DFT results

F-43m InAs containing 5.6×10²⁰ cm⁻³ of Hg_In defects (3.12% of In sites) (periodic array of neutral dopants, at the undoped r2SCAN+rVV10 lattice, site symmetry -43m) was studied in r²SCAN (remark: not checked against measurements), where its mean nearest-neighbor distance of Hg equals 2.630 Å, its displacement of Hg from the lattice site equals 0.00 Å and its mean nearest-neighbor distance of the replaced atom in the undoped host equals 2.634 Å.